With mBJ, we obtain for tetragonal GaAuGeSe₄ (I4̄) (shear strain of +6.75% between the [001] and [100] directions) a computed direct band gap of 1.115 eV.
Calculations on monoclinic InSc₄YN₆ (Cm) (under uniaxial strain of -1.5% in the [010] direction) with r2SCAN meta-GGA yield a computed direct band gap of 0.933 eV.